Simulation summary

Crystal  Space group  Case  Theory  Remark  Result
ordered AcLuTe0.5S2.5  Amm2, orthorhombic  -  r²SCAN  -  theoretical band gap 0.58 eV
MgNaAgSnS4  I-4, tetragonal  +1.6% uniaxial strain along [001]  HSE06  -  theoretical Eg^dir 2.599 eV
Ga3Sn  Pm-3m, cubic  -  HISS  doubtful  electronic DOS in a window of about ±0.2 eV centered on the Fermi energy 0.347 states/eV per atom; average band velocity magnitude at EF 12.96 10⁵ m/s
SnGe3S4  Pm  -1.2% biaxial strain in the (001) plane  rVV10  -  elastic strain energy 1.863 meV atom⁻¹; mean in-plane stress σ∥ (positive = tensile) -1.109 GPa
AcSBr  P4/nmm  +1.2% uniaxial strain along [001]  r²SCANh  -  theoretical band gap 4.19 eV
ordered Hf0.5Ti1.5Zn  P4mm, tetragonal  -  HSE06  doubtful: it includes the strain energy of another functional's geometry  formation energy -0.16 eV atom⁻¹
KBa2SbO  P4/mmm, tetragonal  -  BLYP+D3  -  formation energy -1.79 eV atom⁻¹
Ta8Au  I4/mmm, tetragonal  -  PET-OMat-S (machine-learned potential)  -  C44 74.94 GPa; Voigt-Reuss-Hill Poisson ratio ν_VRH 0.366; polycrystalline longitudinal elastic wave velocity vl 4.006 km/s; transverse wave speed cT in a polycrystalline solid 1.840 km/s; elastic Debye temperature θD 234.8 K
ordered AuSeI0.25Br0.75  P1, triclinic  -  PET-MAD-S 1.6 (machine-learned potential)  -  atomic volume 30.2 Å3/atom
Sr3CuAg2As3  R32, rhombohedral  -  GGA-PBEsol  without LO-TO splitting  maximum zone-center phonon frequency (no LO-TO splitting) 225 cm⁻¹
Ca3AlN3  P4/mmm, tetragonal  -  HSE06  without LO-TO splitting  maximum zone-center phonon frequency (no LO-TO splitting) 1008 cm⁻¹
BeZnCdS2Se  P21, monoclinic  -  GGA-PBEsol  -  atomic volume 19.7 Å3/atom
NiWO4  P2/c, monoclinic  -  LDA+U  not the ground state  net magnetic moment μ 0.33 μ_B/atom
AlCo2Ni  P4/mmm, tetragonal  -  r²SCAN  without LO-TO splitting  maximum zone-center phonon frequency (no LO-TO splitting) 354 cm⁻¹
V2TaSn  Cmcm, orthorhombic  -  PET-OMat-S (machine-learned potential)  without LO-TO splitting  maximum zone-center phonon frequency (no LO-TO splitting) 272 cm⁻¹
ordered MgScMo0.5W0.5O4  C2/m, monoclinic  at 5 GPa  r²SCAN  not the ground state  largest local spin magnetic moment μ_spin 1.516 μB